First-principles data

Within PBEsol on r2SCAN+rVV10 geometries, anatase TiO2:Te (1 Te_Ti per 16 f.u.) (stress-free, space group C2, the ideal anatase cell's axes a ≤ b) (remark: not checked against measurements; functionals give different space groups) is found to have an average oxygen Born charge along a of -3.30 e, a mean oxygen dynamical effective charge along the b axis of -3.30 e and an avg. O Born effective charge (BEC, cc component) of -2.91 e. gaseous GaMe(NiPr2) (name: (diisopropylamido)(methyl)gallium) was studied in ωB97M-V//ωB97X-D3(BJ), where its energy of the optimised cation relative to the vertically ionised molecule equals -1.58 eV and its energy of the relaxed anion relative to the anion at the neutral geometry equals -0.46 eV. HfCl4 adsorbed on a full inhibitor layer of acetic acid (bound by AcOH → C2H3O2* + ½ H2; 5.6 per nm²) on pristine TiN(100) (1.78 nm² cell) was studied in transition-state theory on optB88-vdW//r2SCAN+rVV10 (remark: not checked against measurements; with estimated vibrations), where its log10 k_des (k_des in s⁻¹) for desorption of the intact molecule at 150 °C equals 12.0 and its log10 k_des (k_des in s⁻¹) for desorption of the intact molecule at 250 °C equals 12.9. Within PBE0-D3(BJ)//ωB97X-D3(BJ), the gas-phase dissociation AlMeI → AlMe + I (remark: not checked against measurements) is found to have a BDE at 0 K of 2.36 eV. the gas-phase dissociative electron attachment e⁻ + MoEtCl → MoEt⁻ + Cl was studied in ωB97M-V//ωB97X-D3(BJ) (remark: not checked against measurements), where its 0 K thermochemical limit for the reaction equals 3.91 eV. LiCaGe2 [Pnma, no. 62] (r2SCAN structure, axes b < a < c) was studied in HSE06, where its mean Fermi velocity vF equals 5.18 ×10⁵ m/s. Within DD-PBE0 on HSE06 geometries, a vacancy of O in monoclinic ZrO2 [P21/c] (charge -1, spin 1/2, on the O site with 4 Zr at a mean 2.21 Å, about C1 symmetry, nucleus: O with 4 Zr at 2.13 to 2.30 Å, 3.94 Å from the atom with the most spin) is found to have a ¹⁷O A_iso of -2.16 MHz, an A_dip(¹⁷O) (A∥ = A_iso + 2A_dip) of -3.51 MHz, a CQ(¹⁷O) of -1.33 MHz and a spin density integrated over the atom's Voronoi cell of 0.045 electrons. Within a collision-limit estimate on r2SCAN-D4//PBE0-D3(BJ), the gas-phase reaction Y(EtCp)3 → Y(EtCp)2 + EtCp (remark: not checked against measurements) is found to have a log10 k∞ (s⁻¹), upper bound, 200 °C of -20.0, a log10 k∞ (s⁻¹), upper bound, 300 °C of -12.8 and a log10 k∞ (s⁻¹), upper bound, 400 °C of -7.8. HfO2 with the monoclinic P21/c structure, Sc acceptors on 12.5% of the cation sublattice, O-site vacancies (3.12%) providing charge compensation (clamped to the polar phase's (111) plane at +2% biaxial strain, in its own lowest orientation, one quasi-random Hf28Sc4O62 cell) was studied in r2SCAN+rVV10, where its mean BEC of Sc equals 3.87 e, its mean BEC of Hf equals 5.10 e and its mean BEC of O equals -2.55 e. HfCl4 adsorbed on bare zinc-blende ZnS(110) (coverage 0.82 per nm², intact) was studied in r2SCAN+rVV10, where its net QTAIM charge of the adsorbate equals -0.03 e and its adsorption-induced vacuum level shift equals 0.50 eV. A Cl atom (in ClF, which has no bond to the surface; bonded to F) of reacted ClF3 (split into ClF2 (on Hf) and F (on Hf)) on (-111)-oriented monoclinic HfO2 after surface hydroxylation (2.3 × 10¹⁴ terminal and 2.3 × 10¹⁴ bridging OH groups/cm²) (coverage 0.76 per nm²) was studied in PBEsol ΔSCF on r2SCAN+rVV10 geometries (remark: its lab check passed, but had no case like this; other products may be lower; less sure, as electrons probably drifted into a level that the hole pulls down), where its Cl 2p3/2 BE (vs. E_vac of the adsorbate-free surface, one-point calibration to experiment) equals 205.55 eV. Within r2SCAN+rVV10, a free-standing (110) slab of tetragonal (P42/nmc) Hf0.5Zr0.5O2 with 6 cation layers (indexed on a 3.6 × 3.6 × 5.2 Å cell, Hf and Zr in alternate planes, with 4 H2O taken up on each face per 26 Å² cell) (remark: not checked against measurements) is found to have a mean bond distance from surface O to its 4 nearest-neighbor cations of 2.22 Å, a mean net Bader charge of surface O coordinated to 4 metal atoms of -1.33 e, a ⟨M–OH⟩ bond length for surface OH shared by 2 metal centers of 2.21 Å, an average Bader charge on surface OH groups coordinated to 2 metal atoms of -0.68 e and a mean Bader charge of surface H2O species with no bonded cation neighbors of 0.00 e. Within LC-ωPBE-D3(BJ)/SMD//B3LYP-D4, the aqueous reaction H2O2 + Si2H6 → SiH3(OOH) + SiH4 (undissociated molecules at 1 mol/L in pure water, no explicit solvent) (remark: checked against only a few measurements) is found to have a Gibbs free energy of reaction at 25 °C of -49.0 kJ/mol. Within LAK on r2SCAN geometries, an O atom (bonded to 1 In and 3 Zn; 3.30 Å from the defect) at an O vacancy (charge 0; the missing O was bonded to 2 In and 3 Zn; nearest metals Zn at 2.0 Å, In at 2.0 Å, Zn at 2.1 Å, In at 2.2 Å and Zn at 2.5 Å) in amorphous In-Zn oxide (In:Zn = 1:2) (remark: such values missed their lab check; a learned potential made the glass; it may ionize in a larger cell) is found to have a ¹⁷O quadrupolar coupling constant C_Q of 3.91 MHz. Within r2SCAN-D4//ωB97X-D3(BJ), the gas-phase ligand exchange AlH(CH3)2 + SiH2I2 → Al(CH3)2I + SiH3I (remark: not checked against measurements) is found to have an enthalpy of reaction at 298 K of -85.4 kJ/mol. A hydroxyl's H at interstitial H (charge +1) in amorphous In-Ga-Zn oxide (In:Ga:Zn = 2:2:1) was studied in LAK on r2SCAN geometries (remark: such values missed their lab check, which had only other elements; a learned potential made the glass; some sites include a lasting rearrangement of the glass), where its average absolute value of C_Q(²H) across 32 sites equals 0.231 MHz, its smallest absolute ²H quadrupole coupling constant C_Q among 32 sites equals 0.120 MHz, its ²H C_Q magnitude (max. of 32 sites) equals 0.299 MHz, its SD (1σ) of abs(C_Q) for ²H over 32 sites equals 0.044 MHz, its size of the quadrupole coupling C_Q of ²H (mean over the 3 sites where its O is bonded to 2 Ga) equals 0.204 MHz and its magnitude of the ²H NQCC C_Q, 3-site average for O–H groups bound through O to 1 Ga and 1 Zn equals 0.258 MHz.